Simulation summary

According to PBE+D3(BJ), ordered In0.25Ga0.75S (P3m1, trigonal) (remark: without LO-TO splitting) has a highest optical phonon frequency at Γ of 345 cm⁻¹.